Simulation summary

OH-terminated amorphous SiO2 (4.1 OH/nm²), reaction O-H* + O-GaMe2* → (O)2GaMe* + CH4 (later ligand exchange; following O-H* + GaMe3 → O-GaMe2* + CH4; the grafted Ga is bonded to one O and one OH of the surface), 1.45 nm² slab cell
functional: rev-vdW-DF2//r2SCAN+rVV10
remark: r2SCAN+rVV10 missed its lab check on barriers; one patch of a glass that a learned potential made
energy barrier: 1.24 eV
E_a,rev (from adsorbed products): 1.45 eV